Calculated properties

Formula  Symmetry  Case  Theory  Result
Ca2IrGaN (calcium iridium gallium nitride)  P4/mmm, No. 123  -  vdW-DF3-opt1  near-Fermi-level density of states (DOS, window half-width ≈ 0.2 eV) 0.497 states/eV per atom
MgPt2Ni intermetallic  Cmmm, No. 65  +6.75% shear strain between [010] and [100]  AM05  computed band-gap energy 0.0 eV